First-principles data

MnZn (P4/nmm) was studied in DFT-r2SCAN, where its reflection dip wavelength λ_dip equals 520 nm and its reflectance at the dip equals 46 %.
Within DFT-r2SCAN, Al7InSr2 (#115) is found to have a C11 of 86.4 GPa, a C12 of 41.8 GPa, a C13 of 29.4 GPa, a C33 of 129 GPa, a C44 of 28.9 GPa and a C66 of 30.9 GPa.
Within r2SCAN shifted to the HSE06 gap, TlY(SeO4)2 (P-3m1) is found to have an ordinary index n_o at 589 nm (E ⊥ c) of 1.71 and a refractive index along the c axis at 589 nm of 1.74.
Within DFT-HSE06, Cs2NpSc2Te6 (#12) is found to have a computed lowest direct bandgap of 1.58 eV.
Within DFT-r2SCAN, AuIr4La2Sn3 (#115) is found to have a bulk modulus B of 138 GPa.
Au3Ga4La2Pd (#115) was studied in DFT-r2SCAN, where its computed electronic band gap E_g with SOC included equals 0.00 eV.
Ga2InIr (#63) was studied in DFT-r2SCAN, where its Ga 4s orbital occupancy per atom equals 1.1, its gallium 4s band centre (filled states only, Fermi level at zero) equals -6.56 eV, its Ga 4p orbital occupancy per atom equals 2.1 and its gallium 4p band centre (filled states only, Fermi level at zero) equals -4.01 eV.
Within DFT-r2SCAN, BMg2Rh2 (#65) is found to have a mean imaginary part of the interband dielectric function from 800 to 2500 nm of 22.
Within DFT-r2SCAN, CoSc2Zn (#63) is found to have a net spin moment of 0.1 Bohr magnetons per atom.
Ce2HLiO3 (#71) was studied in DFT-r2SCAN, where its net spin moment equals 0.3 Bohr magnetons per atom.
Within DFT-r2SCAN, AcCs3O8P2 (#11) is found to have a Cs 5p orbital occupancy per atom of 5.9, a mean energy of the filled cesium 5p states measured from the valence band edge of -6.60 eV, an Ac 6d orbital occupancy per atom of 1.1, a mean energy of the filled actinium 6d states measured from the valence band edge of -3.43 eV, an Ac 5f orbital occupancy per atom of 0.4 and a mean energy of the filled actinium 5f states measured from the valence band edge of -2.71 eV.
Bi3Na3PaSe8 (#166) was studied in DFT-HSE06, where its computed E_g equals 1.5 eV.